Calculated properties

Formula	Symmetry	Method	Remark	ΔEf [eV/atom]	experiment
BiVO4	Cmmm	GGA-PBE	-	-1.65	-
Mn₃O₆W	R3, No. 146	r²SCAN+rVV10	doubtful: it includes the strain energy of another functional's geometry	-2.19	-
InGaAlP3	P3m1	GGA-PBE	doubtful: it includes the strain energy of another functional's geometry	-0.40	-
GeHf₂O₈Ti	C222, No. 21	r²SCAN	doubtful: it includes the strain energy of another functional's geometry	-3.10	-
RuSiV	F4̄3m, No. 216	r²SCAN	-	-0.30	-
Co₄Fe₇Pd₃	P4/mmm, No. 123	GGA-PBE	-	-0.04	-
GeO₆Si₂	C2, No. 5	rSCAN	doubtful: it includes the strain energy of another functional's geometry	-2.53	-
Al₃As₅Ga₃Sb	Cm, No. 8	GGA-PBE	-	-0.35	-
Mg2Cd2SeTe3	C2	PET-OMAD-S+D3(BJ) (machine-learned potential)	-	-0.58	-
ZrTiNb2Si4	Pmm2	LDA	doubtful: it includes the strain energy of another functional's geometry	-0.51	-
Cr₄MgSe₈	R3m, No. 160	MACE-MPA-0 (machine-learned potential)	doubtful	-0.59	-
vanadium monophosphide	Fm3̄m, No. 225	GGA-PBE	doubtful	-0.49	VP (P63/mmc): formation enthalpy -255.2 kJ/mol (298 K)